PaBr2Cl2 (space group Cmmm) was studied in r2SCAN+rVV10, where its largest spin moment within a sphere equals 0.83 μB.
Within r²SCAN, CaCoGa6 (space group P4/mmm) is found to have an absorption of a small sphere in water (400 to 700 nm) of 12 μm²/μm³ and an absorption of a small sphere in water (700 to 1350 nm) of 6.6 μm²/μm³.
Cd1 In2 O6 Ti1 (space group No. 146) was studied in r²SCAN, where its field gradient Vzz (Cd) equals 9.85 ×10²¹ V/m², its field gradient's asymmetry (Cd) equals 0.00, its field gradient Vzz (Ti) equals 2.18 ×10²¹ V/m², its field gradient's asymmetry (Ti) equals 0.00, its quadrupole coupling size (Ti) equals 13.0 MHz and its highest NQR line (Ti) equals 2.79 MHz.
CaSiP2 (space group C2/c) was studied in r2SCAN shifted to the HSE06 gap, where its refractive index at 589 nm (perpendicular to the ab plane) equals 3.23, its refractive index at 589 nm (along b) equals 3.28 and its refractive index at 589 nm (along a) equals 3.29.